DFT results

At the LDA level, Bi1 Sb1 Se1 Te2 (space group R3̄m) (remark: doubtful: the gap is so narrow that the bands may be crossed or inverted) shows a calculated band gap of 0.07 eV. According to MACE-MPA-0 (machine-learned potential), Al1 Mg4 Pd1 (space group I422) (remark: without LO-TO splitting) has a top optical phonon of 305 cm⁻¹. At the PBEsol level, Al5 Mn2 Sc1 (space group I4/mmm) shows a volume of 14.8 Å³ per atom. According to MACE-MPA-0 (machine-learned potential), a Nb_{Zr} center in hexagonal ZrP (1-in-16 replacement) has a substitution energy of 1.36 eV. At the r2SCAN+D3(BJ) level, a freestanding sheet of Bi5 S3 Sb1 Te6 (space group Cm) (layer count 2) (remark: doubtful) shows an electron affinity of 4.39 eV. At the PBEsol level, a Mg_{Co} center in cubic Laves phase TiCo₂ (1-in-16 replacement) shows a substitution energy of 1.77 eV. According to SG4, Ag4 Pt7(001) (space group C2/m) (13.4 Å thick) has a density of states within about 0.2 eV of the Fermi level of 0.880 states/eV per atom. At the HSE12s+SOC level, As1 Bi1 Hg1(112̄0) (space group R3m) (6.0 Å thick) shows a calculated band gap of 0.36 eV.